Cu3Au-type Pt$_{3}$In, partner: SrTiO3(001) by r2SCAN+rVV10 with HSE06's edges -> Schottky barrier for electrons against SrTiO3(001) by r2SCAN+rVV10 with HSE06's edges 0.86 eV, Schottky barrier for holes against SrTiO3(001) by r2SCAN+rVV10 with HSE06's edges 2.49 eV